DFT results

Calculations on the band of the symmetric C-H stretch of CH2 bonded to C and N (3 modes per cell) at the reacting site after the step Si-H* + Hf(NEt2)4 → Si-Hf(NEt2)3* + HNEt2 on (2×1)-reconstructed Si(100) surface with each dimer atom capped by a single H (1.2 nm² cell) with rev-vdW-DF2 (remark: not checked against measurements; the product may have lower forms) yield a surface-normal component of the infrared intensity per cell of 12 km/mol.